{"formula": "θ-tantalum nitride", "case": "Zr at infinite dilution", "xc": "DFT (r2SCAN)", "heat of solution of Zr [eV]": -1.73, "heat of solution of Zr at saturation [eV]": 1.09, "change of volume by one atom of Zr [Å³]": 3.0}
{"formula": "niobium gallium carbide MAX phase", "sg": "P63/mmc, No. 194", "case": "Zr at infinite dilution", "xc": "DFT (r2SCAN)", "heat of solution of Zr [eV]": -1.27, "heat of solution of Zr at saturation [eV]": 0.18, "change of volume by one atom of Zr [Å³]": 5.6}
{"formula": "VB3", "sg": "C2/m, No. 12", "case": "Zr at infinite dilution", "xc": "DFT (r2SCAN)", "heat of solution of Zr [eV]": -0.12, "heat of solution of Zr at saturation [eV]": 3.07, "change of volume by one atom of Zr [Å³]": 9.4}
{"formula": "YHf2N3", "sg": "P-3m1, No. 164", "case": "Zr at infinite dilution", "xc": "DFT (r2SCAN)", "heat of solution of Zr [eV]": -1.68, "heat of solution of Zr at saturation [eV]": 0.13, "change of volume by one atom of Zr [Å³]": 1.1}
{"formula": "ScHf5N5", "sg": "C2/m", "case": "dilute Zr solute", "xc": "DFT (r2SCAN)", "heat of solution of Zr [eV]": -0.49, "heat of solution of Zr at saturation [eV]": 0.09, "change of volume by one atom of Zr [Å³]": 1.1}